First-principles data

Compound & Space group & Case & Theory & Result \\
\hline
SbTiNbO₆ & P1̄, no. 2 & -0.5% biaxial strain in the (001) plane & PET-MAD-S 1.6 (machine-learned potential) & strain energy per atom 0.435 meV atom⁻¹; average in-plane normal stress (+ tensile, − compressive) -1.107 GPa \\
InGa3Al2As6 & P3m1 & +1% biaxial strain in the (11-20) plane, other dimensions held & PET-OMAD-S (machine-learned potential) & strain energy per atom 2.175 meV atom⁻¹; average in-plane normal stress (+ tensile, − compressive) 1.443 GPa \\
HfSnS₂Se₂ & - & freestanding sheet, +3% biaxial strain in its plane & PBE & strain energy per atom 13.19 meV atom⁻¹; mean in-plane stress (σxx + σyy)/2 (negative in compression) 1.433 N/m \\
nitratine (NaNO3) & R-3c & +1.5% biaxial strain in the (0001) plane, other dimensions held & PET-OMAD-S (machine-learned potential) & strain energy per atom 1.310 meV atom⁻¹; average in-plane normal stress (+ tensile, − compressive) 1.074 GPa \\
Mo2Ag2Cu & I4mm & +2.25% shear strain between [100] and [001] & SevenNet-l3i5 (machine-learned potential) & strain energy per atom 2.087 meV atom⁻¹; tangential stress 1.925 GPa \\
Al₅InN₆ & P31m, no. 157 & -3% biaxial strain in the (0001) plane & PBEsol+D3(BJ) & strain energy per atom 28.04 meV atom⁻¹; average in-plane normal stress (+ tensile, − compressive) -14.11 GPa \\
MgZnCd₂O₄ & Cmc2₁, no. 36 & -1.2% biaxial strain in the (010) plane & CHGNet 0.3.0 (machine-learned potential) & strain energy per atom 1.410 meV atom⁻¹; average in-plane normal stress (+ tensile, − compressive) -1.250 GPa \\
InAlS₃ & P6₃/mmc, no. 194 & +1% uniaxial strain along [11-20] & LDA & strain energy per atom 0.387 meV atom⁻¹; stress along the uniaxial loading direction (positive for tension) 0.613 GPa \\